Calculated properties

| Formula | Space group | System | Theory | Remark | Result |
|---|---|---|---|---|---|
| Ga₂O₃ (amorphous) | - | O atom (bonded to 3 Ga; 2.33 Å from the defect) at an O vacancy holding two H (charge 0; as two H on metals; the missing O was bonded to 3 Ga; nearest metals Ga at 1.9 Å, Ga at 2.2 Å, Ga at 2.6 Å, Ga at 2.7 Å and Ga at 2.9 Å) | LAK on r²SCAN geometries | such values missed their lab check; a learned potential made the glass | ¹⁷O quadrupolar coupling constant C_Q 4.69 MHz |
| hydroxylated (101) face of α-cristobalite SiO₂ with 4.9 OH nm⁻² present as single silanols | - | band of the O-H stretch of hydrogen-bonded OH bonded to Si (one mode per cell) at the reacting site before the step O-HfCl3* + MeNH2 → O-HfCl2(NHMe)* + HCl (earlier: HfCl4 binds at O-H and loses Cl as HCl), 1.6 nm² supercell | r²SCAN+rVV10 | - | mean bond length ⟨r⟩ of the stretching bonds 0.969 Å; Cartesian IFC between the bonded atoms in the bond direction 45.3 eV/Å²; H···Cl hydrogen-bond length 2.26 Å |
| reaction C2H4* → 2 CH2* on Si-terminated PtSi(011) (axes b < a < c) precovered with 15.8 Si per nm² | - | 1.58 nm² surface supercell | harmonic transition-state theory on optB88-vdW//rev-vdW-DF2 | the same calculation in rev-vdW-DF2 missed its lab check on clean surfaces' barriers; the barrier may be too high, as the path starts above the reactants' lowest state; the surface itself rearranges; the search may have missed a lower arrangement of the layer | common logarithm of the rate constant of the back reaction in s⁻¹ per site, at 300 °C and unit coverages -5.7; reactive sticking coefficient at 300 °C (log10) -8.3 |
| bixbyite-phase In₂O₃ (111) surface after fluorination (3.4 × 10¹⁴ bridging F atoms/cm²) | - | F atom (in C5HF6O2; bonded to C; one of 6 alike) of reacted hexafluoroacetylacetone (enol) (split into C5HF6O2 (on In) and H (on O)), coverage 0.56 × 10¹⁴ cm⁻² | r²SCAN ΔSCF on r²SCAN+rVV10 geometries | its lab check passed, but had no case like this; other products may be lower | binding energy E_b of the fluorine 1s level with respect to the vacuum level of the surface without adsorbates (calibrated to one measured line) 693.61 eV |
| monoclinic hafnium oxide | P2₁/c | Cuᵢ-La_{Hf} associate, charge -1, spin 1/2, about C1 symmetry, nucleus: Cu with 3 O at 1.94 to 2.23 Å and 4 Hf at 2.59 to 2.77 Å, part of the defect and with the most spin | r²SCAN on HSE06 geometries | transition-metal guests' couplings missed their lab check; this charge is never the stable one; the orbital term is left out, and may be large | anisotropic part (A∥ − A_iso)/2 of the ⁶³Cu hyperfine interaction 39.3 MHz |
| w-aluminum nitride | - | Nᵢ-Hf_{Al} associate, lowest formation energy configuration for each q | DD-r²SCAN | not checked against measurements | lowest eigenvalue of the elastic dipole tensor in charge state -2, with the Fermi level at the VBM (positive for lattice expansion) 4.0 eV; intermediate principal value of the elastic dipole tensor (positive = expansive) for charge state -2, Fermi level at the VBM 32.1 eV; most positive principal value of the elastic dipole tensor for charge state -2, Fermi level pinned at the VBM (positive for an expansive defect) 39.5 eV |
| niobium disilicide (NbSi₂) | P6₂22 | isolated [10-10] nanowire with a diameter of 0.97 nm, made, 42-atom Nb₁₄Si₂₈ repeat unit, axial transport at 300 K | RPBE on rescaled r²SCAN geometries | not checked against measurements | ballistic conductance G_b 2.55 G₀; area-normalized ballistic conductance 0.263 ×10¹⁵ S/m²; ballistic G/A as a fraction of the bulk value 0.770; σ/σ_bulk (same constant τ) 0.556 |
| tetragonal strontium titanate | I4/mcm | Os_{Ti} defect, charge 0, spin 1, about C1 symmetry, nucleus: O with 1 Ti at 1.93 Å, 1 Os at 2.00 Å and 4 Sr at 2.72 to 2.81 Å, 2.0 Å from the atom with the most spin | r²SCAN on HSE06 geometries | some of the distortion may be the host's own; in a test radical the isotropic part was over 25% off the all-electron value | isotropic part of the ¹⁷O hyperfine tensor -2.76 MHz; ¹⁷O anisotropic hfi parameter (A∥ − a)/2 -3.19 MHz |
| indium gallium oxide (amorphous, 1 In per 5 Ga) | - | Ga atom (bonded to 6 O at 1.89 to 2.17 Å), quenched structure 3, no defects | DFT (r2SCAN) | such values missed their lab check; a learned potential made the glass | ⁷¹Ga C_Q -17.4 MHz; quadrupolar asymmetry 0.46 |
| the reaction Hf(CpH)(NH2)Cl* → Hf(CpH)Cl* + NH2* on Hf/N-terminated HfN(100) | - | - | r²SCAN+rVV10//rev-vdW-DF2 | the same calculation in rev-vdW-DF2 missed its lab check | transition-state energy relative to the adsorbed reactant 1.20 eV |
| bare β-Si3N4(0001) | - | Cl atom (bonded to Cl, and to Si of the surface) of intact adsorbed Cl2, coverage 0.67 per nm² | HSE06 ΔSCF on r²SCAN+rVV10 geometries | its lab check passed, but had no case like this; the surface is metastable, as it has a lower form; at best metastable, as a reacted form is lower; less sure, as electrons probably drifted into a level that the hole pulls down | binding energy E_b of the chlorine 2p3/2 level with respect to the vacuum level of the surface without adsorbates (calibrated to one measured line) 206.84 eV |
| HZO (HfZrO₄) | Pc | Ta_{Hf} defect, polar orthorhombic phase, Hf and Zr in alternate (001) planes, charge -1, spin 1, about C1 symmetry, nucleus: Hf with 7 O at 2.05 to 2.27 Å, 3.53 Å from the atom with the most spin | hybrid DFT (HSE06) | hardly checked against measurements for such a metal; the isotropic part lacks core polarization | isotropic component of the ¹⁷⁷Hf hyperfine tensor 5.86 MHz; axial part (A∥ − A_iso)/2 of the ¹⁷⁷Hf hyperfine tensor 0.24 MHz |